Computed values

MgMn8Si10O30 (P1, triclinic) / r2SCAN+U shifted to the HSE06 gap / n∞ 1.74 / ion-clamped dielectric constant 3.02 / real part of the complex refractive index at 589 nm 1.80 / birefringence Δn at long wavelengths 0.048 / optical birefringence at 589 nm 0.088 / lowest photon energy with direct absorption coefficient α_dir ≥ 1 μm⁻¹ 2.33 eV
Rb2PbZn2Se4 (C2/m, monoclinic) / r2SCAN+rVV10 shifted to the HSE06 gap / n∞ 2.46 / ion-clamped dielectric constant 6.05 / real part of the complex refractive index at 589 nm 2.67 / birefringence Δn at long wavelengths 0.098 / optical birefringence at 589 nm 0.130 / lowest photon energy with direct absorption coefficient α_dir ≥ 1 μm⁻¹ 2.72 eV
RaCaGe (P4/nmm) / r2SCAN shifted to the HSE06 gap / n∞ 3.80 / ion-clamped dielectric constant 14.4 / real part of the complex refractive index at 589 nm 4.59 / birefringence Δn at long wavelengths 0.048 / optical birefringence at 589 nm 0.623 / lowest photon energy with direct absorption coefficient α_dir ≥ 1 μm⁻¹ 0.49 eV
RbGdMnTe3 (Cmcm, orthorhombic) / r2SCAN+rVV10 shifted to the HSE06 gap / n∞ 2.53 / ion-clamped dielectric constant 6.39 / real part of the complex refractive index at 589 nm 2.88 / birefringence Δn at long wavelengths 0.217 / optical birefringence at 589 nm 0.425 / lowest photon energy with direct absorption coefficient α_dir ≥ 1 μm⁻¹ 2.45 eV
Na3Fe2S4 (Pnma, orthorhombic) / r2SCAN shifted to the HSE06 gap / n∞ 2.21 / ion-clamped dielectric constant 4.88 / real part of the complex refractive index at 589 nm 2.39 / birefringence Δn at long wavelengths 0.296 / optical birefringence at 589 nm 0.430 / lowest photon energy with direct absorption coefficient α_dir ≥ 1 μm⁻¹ 2.76 eV
SrSn2Se4 (I222, orthorhombic) / r2SCAN+rVV10 shifted to the HSE06 gap / n∞ 3.08 / ion-clamped dielectric constant 9.51 / real part of the complex refractive index at 589 nm 4.58 / birefringence Δn at long wavelengths 0.464 / optical birefringence at 589 nm 2.179 / lowest photon energy with direct absorption coefficient α_dir ≥ 1 μm⁻¹ 1.84 eV
C23H45N3O3 (P1, triclinic) / r2SCAN+rVV10 shifted to the HSE06 gap / n∞ 1.60 / ion-clamped dielectric constant 2.55 / real part of the complex refractive index at 589 nm 1.61 / birefringence Δn at long wavelengths 0.081 / optical birefringence at 589 nm 0.088 / Abbe's number 61
Ba2CuAlF9 (P2_1, monoclinic) / r2SCAN shifted to the HSE06 gap / n∞ 1.48 / ion-clamped dielectric constant 2.19 / real part of the complex refractive index at 589 nm 1.49 / birefringence Δn at long wavelengths 0.009 / optical birefringence at 589 nm 0.009 / Abbe's number 82
SrNi2P3 (P2_1/c, monoclinic) / r2SCAN shifted to the HSE06 gap / n∞ 4.92 / ion-clamped dielectric constant 24.2 / real part of the complex refractive index at 589 nm 2.93 / birefringence Δn at long wavelengths 0.833 / optical birefringence at 589 nm 1.027 / lowest photon energy with direct absorption coefficient α_dir ≥ 1 μm⁻¹ 0.51 eV
CdI2-type titanium dichloride / r2SCAN+U+rVV10 shifted to the HSE06 gap / n∞ 1.90 / ion-clamped dielectric constant 3.60 / real part of the complex refractive index at 589 nm 1.97 / birefringence Δn at long wavelengths 0.148 / optical birefringence at 589 nm 0.230 / Abbe's number 11
MnMo2F12 (P-1, triclinic) / r2SCAN+U+rVV10 shifted to the HSE06 gap / n∞ 1.69 / ion-clamped dielectric constant 2.86 / real part of the complex refractive index at 589 nm 1.76 / birefringence Δn at long wavelengths 0.083 / optical birefringence at 589 nm 0.151 / lowest photon energy with direct absorption coefficient α_dir ≥ 1 μm⁻¹ 2.35 eV
Cs2NaSbF6 (R-3m, rhombohedral) / r2SCAN shifted to the HSE06 gap / n∞ 1.60 / ion-clamped dielectric constant 2.56 / real part of the complex refractive index at 589 nm 1.63 / birefringence Δn at long wavelengths 0.005 / optical birefringence at 589 nm 0.002 / Abbe's number 34
IrTa(PO4)3 (P1, triclinic) / r2SCAN shifted to the HSE06 gap / n∞ 1.90 / ion-clamped dielectric constant 3.61 / real part of the complex refractive index at 589 nm 1.51 / birefringence Δn at long wavelengths 0.044 / optical birefringence at 589 nm 0.198 / lowest photon energy with direct absorption coefficient α_dir ≥ 1 μm⁻¹ 1.69 eV
TlBiCr2O8 (P-3, trigonal) / r2SCAN shifted to the HSE06 gap / n∞ 2.21 / ion-clamped dielectric constant 4.88 / real part of the complex refractive index at 589 nm 2.35 / birefringence Δn at long wavelengths 0.008 / optical birefringence at 589 nm 0.027 / Abbe's number 9.9
Tl2Ce2US6 (C2/m, monoclinic) / r2SCAN+rVV10 shifted to the HSE06 gap / n∞ 2.25 / ion-clamped dielectric constant 5.08 / real part of the complex refractive index at 589 nm 2.36 / birefringence Δn at long wavelengths 0.112 / optical birefringence at 589 nm 0.191 / lowest photon energy with direct absorption coefficient α_dir ≥ 1 μm⁻¹ 2.52 eV
LaAgSe2 (R-3m) / r2SCAN+rVV10 shifted to the HSE06 gap / n∞ 2.77 / ion-clamped dielectric constant 7.65 / real part of the complex refractive index at 589 nm 3.04 / birefringence Δn at long wavelengths 0.171 / optical birefringence at 589 nm 0.231 / Abbe's number 7.4
CsCeSnS4 (P2_1/m, monoclinic) / r2SCAN+rVV10 shifted to the HSE06 gap / n∞ 2.04 / ion-clamped dielectric constant 4.16 / real part of the complex refractive index at 589 nm 2.09 / birefringence Δn at long wavelengths 0.078 / optical birefringence at 589 nm 0.090 / Abbe's number 28
C12H13FO4 (P2_1, monoclinic) / r2SCAN+rVV10 shifted to the HSE06 gap / n∞ 1.67 / ion-clamped dielectric constant 2.80 / real part of the complex refractive index at 589 nm 1.71 / birefringence Δn at long wavelengths 0.231 / optical birefringence at 589 nm 0.266 / Abbe's number 28
gadolinium fluoride sulfate (Pnma, orthorhombic) / r2SCAN shifted to the HSE06 gap / n∞ 1.59 / ion-clamped dielectric constant 2.54 / real part of the complex refractive index at 589 nm 1.60 / birefringence Δn at long wavelengths 0.026 / optical birefringence at 589 nm 0.027 / Abbe's number 96
K2ErIO6 (R-3m, rhombohedral) / r2SCAN shifted to the HSE06 gap / n∞ 1.74 / ion-clamped dielectric constant 3.04 / real part of the complex refractive index at 589 nm 1.77 / birefringence Δn at long wavelengths 0.034 / optical birefringence at 589 nm 0.037 / Abbe's number 46
Cs2LiScCl6 (Fm-3m, cubic) / r2SCAN+rVV10 shifted to the HSE06 gap / n∞ 1.76 / ion-clamped dielectric constant 3.09 / real part of the complex refractive index at 589 nm 1.79 / Abbe's number 38 / lowest photon energy with direct absorption coefficient α_dir ≥ 1 μm⁻¹ 5.49 eV / calculated onset–gap separation (E_onset − E_gap) 0.11 eV
C10H20Br2GeS4 (P2/c, monoclinic) / r2SCAN+rVV10 shifted to the HSE06 gap / n∞ 1.86 / ion-clamped dielectric constant 3.45 / real part of the complex refractive index at 589 nm 1.90 / birefringence Δn at long wavelengths 0.106 / optical birefringence at 589 nm 0.134 / Abbe's number 24
K2TeF7 (C2/c, monoclinic) / r2SCAN shifted to the HSE06 gap / n∞ 1.58 / ion-clamped dielectric constant 2.50 / real part of the complex refractive index at 589 nm 1.38 / birefringence Δn at long wavelengths 0.063 / optical birefringence at 589 nm 0.107 / lowest photon energy with direct absorption coefficient α_dir ≥ 1 μm⁻¹ 1.70 eV
Li2CrSnF6 (P1, triclinic) / r2SCAN+U shifted to the HSE06 gap / n∞ 1.61 / ion-clamped dielectric constant 2.59 / real part of the complex refractive index at 589 nm 1.64 / birefringence Δn at long wavelengths 0.033 / optical birefringence at 589 nm 0.039 / Abbe's number 33